DFT results

OH-terminated α-quartz SiO₂(0001) with 9.7 OH nm⁻² as geminal silanols, N atom (in C8H25N4Zr; bonded to 2 C and Zr; one of 3 alike) of reacted Zr(NMe2)4 (turned into C8H25N4Zr (with H from the slab, on O)), adsorption density 0.70 nm⁻²; PBEsol ΔSCF on r2SCAN+rVV10 geometries (remark: not checked against measurements; other products may be lower); N 1s core-level shift relative to N bonded to 2 C and Zr in gas-phase Zr(NMe2)4: -0.25 eV
Si, complex of a N interstitial defect and a Sb substitutional (Nᵢ–Sb_Si), charge +2, atom: N with 3 Si at 1.70 to 1.79 Å, part of the defect; PBEsol ΔSCF on r2SCAN geometries (remark: such values missed their lab check; one k-point can split like atoms by about 0.3 eV); N 1s core-level binding energy shift relative to substitutional N on the Si site in charge state -1: 0.83 eV
pristine TiN (100) facet, N atom (bonded to 2 C and Hf, and to Ti of the surface; N-C 1.46 Å, N-Hf 2.10 Å, N-surface Ti 2.39 Å) of intact adsorbed Hf(NMe2)4, adsorption density 0.86 nm⁻²; PBEsol ΔSCF on r2SCAN+rVV10 geometries (remark: not checked against measurements; the hole is probably overscreened in this small cell); N 1s XPS chemical shift vs. N bonded to 2 C and Hf in tetrakis(dimethylamido)hafnium vapor with the work function of the adsorbate-free surface added: -0.66 eV
O(2×1)/Mo(110) with threefold-hollow adsorption at θ_O = 0.5, N atom (bonded to 2 C and Zr, and to Mo of the surface; one of 3 alike) of intact adsorbed ZrCp(NMe2)3, adsorption density 0.89 nm⁻²; RPBE ΔSCF on r2SCAN+rVV10 geometries (remark: not checked against measurements; at best metastable, as a reacted form is lower); N 1s core-level shift (CLS) referenced to N bonded to 2 C and Zr in a free ZrCp(NMe2)3 molecule, with the adsorbate-free substrate's work function added: 0.03 eV
(10-10) surface of AlN with one OH group bound to each outermost aluminum atom and one hydrogen atom to each outermost nitrogen atom, N atom (in C6H18HfN3; bonded to 2 C and Hf; one of 3 alike) of the adsorbed product of the step O-H* + Hf(NMe2)4 → O-Hf(NMe2)3* + HNMe2, adsorption density 1.08 nm⁻²; HSE06 ΔSCF on r2SCAN+rVV10 geometries (remark: not checked against measurements; the surface is metastable, as it has a lower form; the product may have lower forms); ΔEB(N 1s) vs. N bonded to 2 C and 1 Hf in Hf(NMe2)4(g): -1.10 eV
GaN(0001), with H on three in four of the top Ga atoms, surface N atom (bonded to 4 Ga; 0.8 Å below the surface's top heavy atom; N-Ga 1.88 to 1.99 Å; one of 9 alike); r2SCAN ΔSCF on r2SCAN+rVV10 geometries (remark: its lab check passed, but had no case like this; the slab has an unscreened polarization field; the slab's own field lowers the top's lines by roughly 0.2 eV against the substrate's); XPS chemical shift of N 1s from the substrate component: -0.03 eV; ΔBE_initial(N 1s) vs. substrate peak: -0.07 eV
β-Si₃N₄, complex of a missing Si atom and Si-site P (VSi–PSi), charge -3, atom: N with 2 Si at 1.61 to 1.62 Å, 1.9 Å from the defect; r2SCAN ΔSCF (remark: such values missed their lab check); N 1s XPS chemical shift vs. the equivalent site in the defect-free crystal: -4.01 eV; N 1s core-level binding energy shift relative to the average over N sites in the perfect crystal: -3.91 eV; initial-state N 1s binding-energy shift with respect to the corresponding site in the pristine crystal: -3.87 eV; core-hole screening component of the nitrogen 1s XPS chemical shift vs. the same crystallographic site in the defect-free crystal: -0.14 eV
hydroxylated monoclinic HfO₂(-111) surface (2.3 terminal OH/nm², 2.3 bridging OH/nm²), N atom (in C9H24HfN3; bonded to 2 C and Hf, and to Hf of the surface; one of 2 alike) of the adsorbed product of the step O-H* + Hf(NEtMe)4 → O-Hf(NEtMe)3* + HNEtMe, adsorption density 0.76 nm⁻²; r2SCAN ΔSCF on r2SCAN+rVV10 geometries (remark: not checked against measurements; the product may have lower forms); EB(N 1s) − EB(N 1s of N bonded to 2 C and one Hf in gaseous TEMAH): 0.22 eV; initial-state component of the N 1s XPS chemical shift relative to nitrogen bonded to 2 C and Hf in gaseous tetrakis(ethylmethylamido)hafnium: 1.23 eV; contribution of final-state effects to the N 1s XPS shift relative to nitrogen bonded to 2 C and Hf in gaseous tetrakis(ethylmethylamido)hafnium: -1.01 eV
adsorbate-free Ir (111) facet, N atom (bonded to H, and to 3 Ir of the surface) of intact adsorbed NH, adsorption density 0.98 nm⁻²; RPBE ΔSCF on r2SCAN+rVV10 geometries (remark: not checked against measurements); nitrogen 1s core-electron binding energy shift (ΔCEBE) from N bonded to 3 H in gaseous NH₃, after addition of the work function of the surface without adsorbate: -2.02 eV
adsorbate-free Ru (0001) facet, N atom (bonded to O, and to 3 Ru of the surface) of intact adsorbed NO, adsorption density 0.99 nm⁻²; RPBE ΔSCF on r2SCAN+rVV10 geometries (remark: not checked against measurements); nitrogen 1s core-electron binding energy shift (ΔCEBE) from N bonded to 3 H in gaseous NH₃, after addition of the work function of the surface without adsorbate: -0.85 eV
Si(001) with an overlayer of Si₄O₅N₂, N atom (bonded to 3 Si at 1.71 to 1.75 Å; 2.2 Å from the defect's centre; 0.3 Å into the amorphous Si4O5N2 from the interface) at interstitial H (charge -1; 1.9 Å into the Si from the interface) in a stack; r2SCAN ΔSCF on HSE06 geometries (remark: atoms' shifts narrowly missed their lab check; one small model of the interface); N 1s core-level shift relative to the same atom in the defect-free structure: -1.10 eV
a-InGaZnO₄ with OH coverage of 6.9 nm⁻², N atom (bonded to 2 H and N; accepting an H bond from O) of intact adsorbed N2H4, adsorption density 0.86 nm⁻²; r2SCAN ΔSCF on r2SCAN+rVV10 geometries (remark: not checked against measurements; one small patch, and a learned potential made the glass; the surface is metastable, as it has a lower form); N 1s core-electron binding energy shift (ΔCEBE) relative to N bound to 2 H and N in an isolated N₂H₄ molecule: -1.12 eV; initial-state N 1s CLS vs. N with 2 H and one N as nearest neighbors in N₂H₄ vapor: 0.76 eV; core-hole screening contribution to the N 1s binding energy shift with respect to N bound to 2 H and another N in gaseous N₂H₄: -1.88 eV